Computed values

HISS run on ordered CuGaSe0.5S0.5Te [#5] finished: directional harmonic mean hole mass ⟨1/mh*⟩⁻¹ = 0.288 mₑ, Voigt–Reuss–Hill shear modulus = 31.63 GPa, polycrystalline Young's modulus (Hill) = 81.20 GPa, maximum zone-centre vibrational frequency of the computational cell = 328.6 cm⁻¹, energy of mixing ΔE_mix (reference states: CuGaSTe and CuGaSeTe, both in space group I212121) = -1.268 meV/atom, isotropic Poisson ratio (VRH) = 0.284
DFT-HSE06 run on Ba2AgAu4Bi3 [P-4m2] finished: calculated bandgap energy = 0.00 eV
AM05 run on Na2HgBr2Cl2 [Cmmm] finished: mean high-frequency relative permittivity = 3.427, directionally averaged long-wavelength refractive index = 1.851
HSE12s run on TlAsTe2 [#160] finished: calculated smallest direct gap = 0.674 eV
PBEsol+D3(BJ) run on AlGaTe5 [#82] (remark: doubtful) finished: directional harmonic mean hole mass ⟨1/mh*⟩⁻¹ = 0.458 mₑ
DFT-r2SCAN run on Cu2ZnPbSe4 [#82] finished: volume per atom = 23.9 A^3/atom
vdW-DF-cx run on Cs2AsOF5 [#107] finished: formation enthalpy = -2.44 eV atom⁻¹
DFT-PBEsol run on delta-MoN [#186] finished: DOS within ~0.4 eV of EF = 0.406 states/eV per atom
optB88-vdW run on Ru3Zn2Si [Cmmm], on the lattice of Ru3Al2Si finished: DOS within ~0.2 eV of EF = 1.004 states/eV per atom
DFT-PBEsol run on NbMoSiGe [#25] finished: lowest zone-center optical phonon frequency (negative if imaginary) = 43.79 cm⁻¹
DFT-r2SCAN run on Na2CdSnS4 [I-4], +1.12% shear strain between [110] and [001] (remark: without LO-TO splitting) finished: highest phonon wavenumber at q = 0 (without LO–TO splitting) = 349 cm⁻¹
DFT-r2SCAN run on ordered CsK1.5Na0.5H2Br [#38] (remark: without LO-TO splitting) finished: highest phonon wavenumber at q = 0 (without LO–TO splitting) = 909 cm⁻¹
DFT-r2SCAN run on HfZrCN [#25] finished: intrinsic resistivity at 300 K = 41.2 micro-ohm cm
DFT (LDA) run on InGa2Al3N6 [#156] finished: volume per atom = 11.3 A^3/atom
DFT-HSE06 run on Hf2TiN2 [R-3m] finished: bulk elastic modulus = 221 GPa
DFT-r2SCAN run on TaNiSi [F-43m], +2% biaxial strain in the (001) plane, other dimensions held (remark: without LO-TO splitting) finished: highest phonon wavenumber at q = 0 (without LO–TO splitting) = 294 cm⁻¹